aqueous-phase Si–N bond cleavage by H2O in the silicon nitride model cluster Si(NH2)2(OH)-NHSiH3, microsolvated by 2 additional waters, in pure water, associative channel by r²SCAN-D4/SMD//B3LYP-D4 (remark: this method missed its lab check; the change with temperature is unreliable; ωB97M-V's Si-N barriers are far below those from measured etch rates) -> log10 of the Eyring rate per bond in s⁻¹ (80 °C, in pure water) 4.8, log10 of the Eyring rate per bond in s⁻¹ (160 °C, in pure water) 4.6
the second intermediate in the aqueous cleavage of the B-O bond of B(OH)2-OSi(OH)3 (a cluster model of borosilicate glass) by HF, no further explicit waters, etchant at 1 mol/L, associative path; at this point: adduct by B3LYP-D4/C-PCM -> B-O distance (bond to the leaving group) 1.430 Å, B-F distance (new bond) 1.407 Å, angle between the new bond and the bond to the leaving group 113 degrees
reaction MoCp2Cl2* → Mo(cyclo[CCHCHCHCH])CpCl2* + H* on Mo(110) precovered with 11.4 O per nm², slab cell with a surface area of 1.75 nm² by harmonic transition-state theory on optB88-vdW//rev-vdW-DF2 (remark: the same calculation in rev-vdW-DF2 missed its lab check on clean surfaces' barriers; the layer has a lower arrangement that the search missed; the layer rearranges into a higher form than its reference, and a lower one may exist; may be too fast, as any rise to the separated fragments isn't counted) -> log10 of the forward rate constant in s⁻¹ (200 °C) -2.5, log10 of the forward rate constant in s⁻¹ (300 °C) 0.1, log10 of the forward rate constant in s⁻¹ (400 °C) 2.0
surface reaction Al(CH3)2(ads) + WCl6(ads) → Al(CH3)2Cl(ads) + WCl5(ads) on W(110) by RPBE//rev-vdW-DF2 (remark: this method puts whole depositions too far uphill) -> reaction energy (each species adsorbed separately) -2.91 eV
the reaction SiHN(CH2CH(CH3)(O))(CH3)2* → SiN(CH2CH(CH3)(O))(CH3)2* + H* on Ni(111) by r²SCAN+rVV10//rev-vdW-DF2 (remark: the same calculation in rev-vdW-DF2 missed its lab check) -> activation barrier from the adsorbed reactant 0.26 eV
α-cristobalite SiO2(101) with a single-silanol surface concentration of 4.9 × 10¹⁴ cm⁻², reaction Y-O-H* + ZnEt2 → Y-O-ZnEt* + C2H6 (next cycle's ligand exchange; following O-H* + YCp3 → O-Y(C5H5)2* + CpH and then O-Y(C5H5)2* + H2O → O-Y(C5H5)(OH)* + CpH and then O-Y(C5H5)(OH)* + H2O → O-Y(OH)2* + CpH; the grafted Y is bonded to three O and one OH of the surface), A_cell = 1.63 nm² by HSE06-D3(BJ)//r²SCAN+rVV10 (remark: r2SCAN+rVV10 missed its lab check on barriers; a surface group had already gained or lost an atom, unlike in the equation; the reference surface relaxed to a lower form; the starting fragment isn't quite the equation's) -> activation barrier (from the adsorbed state) 1.34 eV, transition-state energy (relative to the separated reactants) 0.35 eV, reverse barrier (from the adsorbed products) 1.70 eV, overall barrier (largest rise from any state to a later one, desorption included) 1.34 eV
Al(CH3CH(CH2)CH3)F2 adsorbed on Al/Ru-terminated RuAl(110) by rev-vdW-DF2 (remark: this method missed its lab check on binding energies) -> harmonic free energy of adsorption at 10 Pa (200 °C) -0.58 eV, harmonic free energy of adsorption at 10 Pa (300 °C) -0.30 eV, harmonic free energy of adsorption at 10 Pa (400 °C) -0.03 eV
amorphous In-Zn oxide (In:Zn = 1:5), O atom (bonded to 4 Zn; 3.07 Å from the defect) at an O vacancy holding one H (charge +1; as H on metal; the missing O was bonded to 1 In and 3 Zn; nearest metals In at 2.0 Å, Zn at 2.1 Å, Zn at 2.3 Å, Zn at 3.1 Å and Zn at 3.2 Å) by HSE06 on r²SCAN geometries (remark: such values missed their lab check; a learned potential made the glass) -> quadrupole coupling C_Q of ¹⁷O 1.89 MHz
bare Ir(111) surface, surface Ir atom (bonded to H and 9 Ir; level with the adsorbate-free surface's top heavy atom; one of 2 alike) beside reacted SiH2(NEt2)2 (split into C8H20N2Si (on Ir) and 2 × H (on Ir)), at a coverage of 0.63/nm² by r²SCAN on r²SCAN+rVV10 geometries (remark: other products may be lower) -> Bader charge of Ir (ground state) -0.04 e, Bader charge of Ir (with the core hole, counting its charge) -0.19 e
cubic Sc2O3 (Ia-3), N on O's site, net spin 2 μB at charge +3 and 1 μB at charge +2 by HISS (remark: one charge is never the lowest (negative U); this method missed its lab check) -> transition level above valence band (+3/+2) 1.64 eV, transition level below conduction band (+3/+2) 5.01 eV
ligand redistribution Mo(CH2CHCH2)4(g) + AlCl3(g) → Mo(CH2CHCH2)3Cl(g) + Al(CH2CHCH2)Cl2(g) by PBE0-D3(BJ) on a saddle from the learned potential OrbMol-v2 (remark: not checked against measurements; DFT didn't confirm this saddle) -> transition-state electronic energy relative to the separated reactants (singlet path, step 1 of 2) -27.9 kJ/mol
reaction Ru(tmm)(CO)3* → Ru(tmm)(CO)2* + CO* on Ru(10-15) precovered with 2.4 tmm per nm², 1.69 nm² cell, tmm: trimethylenemethane by r²SCAN+rVV10//rev-vdW-DF2 (remark: the same calculation in rev-vdW-DF2 missed its lab check on clean surfaces' barriers; a ligand is bound by another atom than usual) -> activation barrier from the adsorbed reactant 0.04 eV
thermal ALD of Rh on Rh(111) from Rh(Me-amd)(CO)2, then AlH3(N(CH3)3), doses: 10 Pa for 2 s then 100 Pa for 10 s, with 5 s purges, Me-amd: N,N'-dimethylacetamidinate by a mean-field microkinetic model on optB88-vdW//rev-vdW-DF2 (worse than guessing on published processes) (remark: this model missed its lab check; the model has no sink for the precursor's carbon, so any that stays limits growth; the cycles deposit an excess of the co-reactant's metal, with solid RhAl favoured; the co-reactant alone keeps depositing its own metal) -> net Rh growth per cycle (100 °C) 0.00 atoms/nm²
Si(110) slab with H atoms on the remaining surface sites, band of the Si-H stretch of SiH bonded to three Si (4 modes per cell) at the reacting site after the step GeCl4(g) → GeCl3* + Cl* (at two bonded surface atoms (bare Si and bare Si)), 1.3 nm² per periodic cell by r²SCAN+rVV10 (remark: not checked against measurements; the product may have lower forms) -> infrared intensity (per cell, field normal to the surface) 13 km/mol
diffusion of the pair of substitutional S and a vacancy on Al sites along the coincidence interface of Al3Sc(111) with Si-terminated 3C-SiC(111), 4:13 coincidence cell, rotation angle 13.9°, SiC strained by 4.1% and 4.1% by RPBE (remark: the same calculation in r2SCAN missed its lab check; an idealized interface) -> segregation energy from the same defect in bulk Al3Sc (negative if bound) -1.84 eV
Si–N bond cleavage in the silicon nitride cluster model Si(OH)2F-NHSiH3 by F⁻ with NH4⁺ in aqueous solution, associative mechanism, 3 additional explicit waters, preformed etchant complex at 1 mol/L by ωB97M-V/SMD//B3LYP-D4 (remark: this method missed its lab check) -> Gibbs energy of the reactant complex relative to the separated reactants (25 °C) 10.5 kJ/mol, Gibbs energy of the first transition state relative to the separated reactants (Si-F forms, 25 °C) 24.1 kJ/mol, Gibbs energy of the first intermediate relative to the separated reactants (adduct, 25 °C) 1.1 kJ/mol, Gibbs energy of the second transition state relative to the separated reactants (H transfer, 25 °C) 26.6 kJ/mol, Gibbs energy of the second intermediate relative to the separated reactants (adduct, 25 °C) 11.3 kJ/mol, Gibbs energy of the third transition state relative to the separated reactants (Si-N breaks and H transfer, 25 °C) 12.4 kJ/mol
amorphous-phase GeSe2, reaction Ge-Se + NH3 → Ge-NH2 + H-Se of one molecule with one Ge-Se bond, one 2.38 Å bond taken as typical, in a 80° Ge–Se–Ge linkage with 4 Se on the attacked Ge and 2 Ge on the leaving-group Se, reactant state with the molecule nearby by r²SCAN+rVV10 (remark: a learned potential made the glass) -> distance from the attacked Ge to the leaving Se 2.38 Å, distance from the attacked Ge to the molecule's N 3.32 Å, distance from the molecule's N to the transferred H 1.02 Å, distance from the leaving Se to the transferred H 3.54 Å
tetragonal SrTiO3(001) (TiO2 termination), clean at the outset, after O→Cl exchange of 0.8 O per nm² with 2 Cl per O removed, reaction O(surface) + 2 HCl(g) → 2 Cl(surface) + H2O(g), 1.21 nm² slab cell by HSE06//r²SCAN+rVV10 (remark: not checked against measurements) -> mean reaction energy (from zero up to this coverage) -1.94 eV
hydroxylated ZrO2(001) of the monoclinic phase, with 7.5 bridging OH groups per nm², reaction O-TiCl3* + H2O → O-TiCl2(OH)* + HCl (co-reactant's ligand exchange; following O-H* + TiCl4 → O-TiCl3* + HCl; the grafted Ti is bonded to two O and one OH of the surface), A_cell = 1.07 nm² by transition-state theory on r²SCAN+rVV10 (remark: this method missed its lab check on barriers; a lower path may exist; the barrier may be largely the molecule's release from another site) -> log10 of the rate of crossing the barrier in s⁻¹ (from the gas at 1 Torr, per free site, 300 °C) -2.8, log10 of the rate of crossing the barrier in s⁻¹ (from the gas at 1 Torr, per free site, 400 °C) -2.2, log10 of the rate constant of crossing the barrier in s⁻¹ (from the adsorbed state, 100 °C) -9.9, log10 of the rate constant of crossing the barrier in s⁻¹ (from the adsorbed state, 200 °C) -5.2, log10 of the rate constant of crossing the barrier in s⁻¹ (from the adsorbed state, 300 °C) -2.1, log10 of the rate constant of crossing the barrier in s⁻¹ (from the adsorbed state, 400 °C) 0.0
amorphous In-Zn oxide (In:Zn = 5:1), O atom (neighbours In at 2.09 Å (which has 5 O), In at 2.11 Å (5 O), In at 2.35 Å (6 O), In at 2.39 Å (6 O)), defect-free, quenched sample 2, 1 eV broadening, energy scale calibrated to ZnO's measured peak by r²SCAN with half a core hole (remark: not checked against measurements; a learned potential made the glass) -> peak cross-section of the O K-edge absorption (1st of 2 peaks) 1.22 Mb, peak cross-section of the O K-edge absorption (2nd of 2 peaks) 1.19 Mb
amorphous Nb2O5, reaction Nb-O + HBr → Nb-Br + H-O of one molecule with one Nb-O bond, at one 1.94 Å bond picked as typical, with the attacked Nb bonded to 7 O, and the leaving O to 2 Nb at an angle of 166° to the bond by transition-state theory on r²SCAN+rVV10 (remark: not checked against measurements; a learned potential made the glass; the search is unsure in glasses with a metal; the attacked bond doesn't fully break; no tunnelling or back reaction) -> log10 of the rate constant in s⁻¹ (once the molecule is beside the bond, 400 °C) 11.8, log10 of the rate per bond in s⁻¹ (in equilibrium with the gas at 1 bar, 400 °C) -3.2, log10 of the rate constant in s⁻¹ (once the molecule is beside the bond, 900 °C) 12.4, log10 of the rate per bond in s⁻¹ (in equilibrium with the gas at 1 bar, 900 °C) 0.5
tetragonal (P42/nmc) Hf0.5Zr0.5O2 with Eu on 12.5% of the cation sites and compensating vacancies on 3.12% of the O sites, stress-free, one quasi-random Hf14Zr14Eu4O62 cell by DFT-LDA (remark: the same calculation in r2SCAN+rVV10 missed its lab check; the tetragonal cell is distorted, and is tetragonal only on average; nearer to cubic than to tetragonal) -> energy relative to the polar Pca21 phase -40.6 meV per formula unit
amorphous In-Ga-Zn oxide (In:Ga:Zn = 3:2:1), O atom (bonded to 4 In at 2.09 to 2.42 Å), defect-free, quenched sample 4 by r²SCAN with semicore states (remark: such values missed their lab check; a learned potential made the glass) -> quadrupole coupling C_Q of ¹⁷O 3.14 MHz
trimolybdenum silicide (Pm-3n, No. 223), Fe(i) center by RPBE on r²SCAN geometries (remark: not checked against measurements) -> solution energy (against bulk Fe) 4.53 eV